DFT results

Compound & Space group & Case & Functional & Remark & Result \\
\hline
LaAl & P21/m & - & LDA & - & V/N 27.5 Å³ per atom \\
ScMoSnN & P-6m2 & - & PBEsol & - & DOS within ~0.2 eV of EF 0.412 states/eV per atom; Hill shear modulus 73.01 GPa; Hill Young's modulus EH 188.8 GPa; second-order elastic constant C11 240.0 GPa; second-order elastic constant C12 106.4 GPa; second-order elastic constant C13 101.4 GPa \\
W2NiSi & P4/mmm & - & r2SCAN & - & DOS within ~0.2 eV of EF 0.540 states/eV per atom; avg. Fermi velocity vF 4.979 10⁵ m/s \\
MoY6O12 & R-3 & -1.5% uniaxial deformation along [11-20] & HSEsol & - & calculated band gap Eg 3.59 eV \\
tetragonal perovskite lead titanate & - & - & GW (G0W0 from PBEsol) & - & calculated direct band gap 3.857 eV \\
FeCoO3 & R3c & - & PBEsol & - & Hill shear modulus 86.15 GPa; Hill Young's modulus EH 209.6 GPa; isotropic Poisson ratio (VRH) 0.216; longitudinal wave velocity of the polycrystalline aggregate 6.244 km s⁻¹; transverse wave speed cT in a polycrystalline solid 3.756 km s⁻¹; θD from the mean sound velocity 597.8 K \\
Ba3Mg5Ge4 & P-43m & - & r2SCAN & - & E_form -0.31 eV atom⁻¹ \\
Al3NiRhRu & P4mm & - & PBEsol & - & ρ(300 K) 8.5 uOhm cm \\
Mg2CdZnO4 & Pmmm & - & PBEsol & doubtful: two programs disagree under PBEsol & static k value 22.1 \\
SnPb2Se2Te & P-3m1 & +4.5% (10-10) biaxial strain, out-of-plane dimension fixed & r2SCAN & - & lowest zone-center optical phonon frequency (negative if imaginary) -77.18 1/cm \\
ZnAgIn2Ba & I4mm & - & SevenNet-l3i5 (machine-learned potential) & without LO-TO splitting & maximum zone-center phonon frequency (no LO-TO splitting) 158 1/cm \\
Al5InP6 & C222 & - & HSE06 & - & calculated direct band gap 2.345 eV \\
Zn4SnSe5 & I-4m2 & - & PET-MAD-S 1.6 (machine-learned potential) & - & E_form -0.68 eV atom⁻¹ \\
ZnHgCd2S4 & Pmm2 & - & HSE06 & - & E_form -0.69 eV atom⁻¹ \\
Cu2Nb & I4/mmm & - & HSEsol & - & DOS within ~0.2 eV of EF 0.588 states/eV per atom; Hill shear modulus 51.15 GPa; Hill Young's modulus EH 139.2 GPa; second-order elastic constant C11 228.6 GPa; second-order elastic constant C12 140.6 GPa; second-order elastic constant C13 138.5 GPa \\
Rb2TeO4 (rubidium tellurate) & I4/mmm & - & PBEsol & - & K0 59 GPa \\